1. Cd₂Mg₂Te₃Se (Cm): the study of doping limits (r2SCAN+rVV10, against HSE06's band edges) p-type Fermi-level pinning energy above the valence-band maximum 0.06 eV, n-type doping limit (E_CBM − EF) -0.135 eV